First-principles data

crystal, system, theory, remark, ⁶⁹Ga isotropic hyperfine coupling [MHz], axial hyperfine coupling constant b of ⁶⁹Ga (with A∥ = a + 2b) [MHz]
alpha-gallium(III) nitride, "Os(Ga), charge +3, spin 1, about C3v symmetry, nucleus: Ga with 4 N at 1.92 to 2.08 Å, 3.29 Å from the atom with the most spin, mean of 3 alike", DD-PBE0 on HSE06 geometries, the isotropic part lacks core polarization, 5.82, 3.84
β-gallia, "(Si(Ga) + Fe(Ga)) complex, charge +1, spin 5/2, on the Ga site with 4 O at a mean 1.84 Å and the Ga site with 6 O at a mean 2.00 Å, about Cs symmetry, nucleus: Ga with 4 O at 1.83 to 1.87 Å, 3.34 Å from the atom with the most spin, mean of 2 alike", DD-PBE0 on HSE06 geometries, the isotropic part lacks core polarization, 3.81, 0.73